{"formula": "bare α-Al2O3(0001)", "case": "surface Al atom (bonded to 3 O, and to O of the adsorbate; 0.3 Å above the adsorbate-free surface's top heavy atom) beside intact adsorbed SiMe3(OMe), coverage 0.73 per nm²", "xc": "r2SCAN on r2SCAN+rVV10 geometries", "remark": "at best metastable, as a reacted form is lower", "Bader charge on Al in the ground state [e]": 2.48, "final-state Bader charge of Al, including the core-hole charge [e]": 2.98}